{"compound": "MgPt6Cu", "space_group": "Fm-3m", "method": "SG4", "ΔHf [eV/atom]": -0.32}
{"compound": "BeCd2ZnTe4", "space_group": "R3m", "method": "r2SCAN+D3(BJ)", "average ε∞": 7.468, "direction-averaged n(0)": 2.733}
{"compound": "Pt4Pd3Si", "space_group": "I4/mmm", "system": "[110], [001] shear strain component = +3.38%", "method": "TASK", "average DOS within approximately ±0.2 eV of the Fermi level [states/eV per atom]": 0.910}
{"compound": "GaAl3As4", "space_group": "Cm", "method": "PET-OMAD-S (machine-learned potential)", "Debye temperature derived from elastic moduli [K]": 342.9}